When a neutral Si vacancy in WSiC2 (R3m) (28-atom cell) is calculated with r²SCAN, the D(E) averaged from about 0.4 eV below to about 0.4 eV above EF is 0.343 states/eV per atom.
When In_Ge (site 4 of 4) in Pt₂GeSi (Pm) (on 1 of 8 sublattice sites) is calculated with r²SCAN (remark: doubtful: the average over energy may be far from the value at the Fermi level itself, and can even change the other way), the D(E) averaged from about 0.4 eV below to about 0.4 eV above EF is 0.235 states/eV per atom.
When Se_S (8-fold site) in RbCu₄S₃ (P4/mmm) (on 1 of 12 sublattice sites) is calculated with PBEsol (remark: doubtful), the D(E) averaged from about 0.4 eV below to about 0.4 eV above EF is 0.405 states/eV per atom.
When a neutral Ge vacancy in LaAlGe (I41md) (30-atom cell) is calculated with PBE, the D(E) averaged from about 0.4 eV below to about 0.4 eV above EF is 0.413 states/eV per atom.
We ran AM05 on P_C in Ca₂Y₂CAs₂ (P6̄m2) (on 1 of 4 sublattice sites) (remark: doubtful) and found that its D(E) averaged from about 0.4 eV below to about 0.4 eV above EF is 0.238 states/eV per atom.
We ran r²SCAN on NbZrCN (P3m1) and found that its D(E) averaged from about 0.4 eV below to about 0.4 eV above EF is 0.206 states/eV per atom.
We ran AM05 on Oᵢ⁰ in Hf₂ZrCN₂ (P3̄m1) (24-atom host supercell) and found that its D(E) averaged from about 0.4 eV below to about 0.4 eV above EF is 0.196 states/eV per atom.
When Cᵢ⁰ in β-titanium trichloride (24-atom host supercell) is calculated with PBE+D3(BJ), the D(E) averaged from about 0.4 eV below to about 0.4 eV above EF is 0.395 states/eV per atom, the total magnetization of the cell is 0.003 Bohr magnetons and the largest on-site spin moment is 0.002 Bohr magnetons.
When V_S⁰ in BaPbSO₆ (F4̄3m) (36-atom host supercell) is calculated with AM05 (remark: doubtful: the average over energy may be far from the value at the Fermi level itself, and can even change the other way), the D(E) averaged from about 0.4 eV below to about 0.4 eV above EF is 0.716 states/eV per atom.
When Hᵢ⁰ in TiNb₂MoN₄ (P2/m) (32-atom host supercell) is calculated with PBEsol, the D(E) averaged from about 0.4 eV below to about 0.4 eV above EF is 0.330 states/eV per atom.
We ran PBEsol on Hf₂ZrC₂N (P2/m) and found that its D(E) averaged from about 0.4 eV below to about 0.4 eV above EF is 0.191 states/eV per atom and its alloy formation enthalpy from the P2/m parent compounds Hf₂ZrN₃ and Hf₂ZrC₃ is -52.92 meV atom⁻¹.
We ran r²SCAN on Mo_Nb in Nb₂AlC MAX phase (on 1 of 16 sublattice sites) and found that its D(E) averaged from about 0.4 eV below to about 0.4 eV above EF is 0.351 states/eV per atom.
We ran PBE+D3(BJ) on Sb substituting for Nb (site 4 of 4) in Nb4Se7Te (P3m1) (1 in 12) and found that its D(E) averaged from about 0.4 eV below to about 0.4 eV above EF is 0.685 states/eV per atom.
When WP (I41md) is calculated with optB88-vdW, the D(E) averaged from about 0.4 eV below to about 0.4 eV above EF is 0.498 states/eV per atom.
We ran WC on Cd_Zn in ZnPb (Pm3̄m) (on 1 of 16 sublattice sites) and found that its D(E) averaged from about 0.4 eV below to about 0.4 eV above EF is 0.458 states/eV per atom.
We ran PBEsol on VNbAs2Cl2 (P2/m) and found that its D(E) averaged from about 0.4 eV below to about 0.4 eV above EF is 0.438 states/eV per atom and its largest on-site spin moment is 1.387 Bohr magnetons.